zinc-blende GaSb (F-43m), Zn on Ga's site next to a vacancy of Sb, in its lowest form at each charge / HSE06 hybrid DFT (remark: not checked against measurements) / change in formation energy at a hydrostatic volume change of +1.5% (charge +2, Fermi level at the valence band top): -140 meV / change in formation energy at +2% biaxial strain in the (001) plane in the most favourable orientation (charge +2, Fermi level at the valence band top): 33 meV / change in formation energy at +1% strain under uniaxial stress along [110] in the most favourable orientation (charge +2, Fermi level at the valence band top): 2 meV
BN (boron nitride) (F4̄3m, #216), complex formed by C on the N site and Si on the B site (C_N–Si_B), lowest-energy configuration for each charge state / HSE06 hybrid DFT (remark: a charge isn't stable at this strain; not checked against measurements) / change in formation energy at a hydrostatic volume change of +1.5% (charge +1, Fermi level at the valence band top): -311 meV / change in formation energy at -2% biaxial strain in the (001) plane in the most favourable orientation (charge +1, Fermi level at the valence band top): 706 meV / change in formation energy at +2% biaxial strain in the (001) plane in the most favourable orientation (charge +1, Fermi level at the valence band top): -519 meV / change in formation energy at -1% strain under uniaxial stress along [110] in the most favourable orientation (charge +1, Fermi level at the valence band top): 179 meV / change in formation energy at +1% strain under uniaxial stress along [110] in the most favourable orientation (charge +1, Fermi level at the valence band top): -140 meV
β-trisilicon tetranitride, complex formed by Hf on the Si site and Hf on the Si site (Hf_Si–Hf_Si), lowest-energy configuration for each charge state / HSE06 hybrid DFT (remark: it may have changed its form; not checked against measurements) / change in formation energy at a hydrostatic volume change of +1.5% (charge -2, Fermi level at the valence band top): -580 meV / change in formation energy at +2% biaxial strain in the (001) plane (charge -2, Fermi level at the valence band top): -1042 meV